First-principles data

With HSE06, we obtain for TiGeSi2N4O2 [P1, triclinic] (remark: doubtful: it includes the strain energy of another functional's geometry) an enthalpy of mixing ΔH_mix from the Cc end members GeSiN2O and TiSiN2O of 9.760 meV atom⁻¹.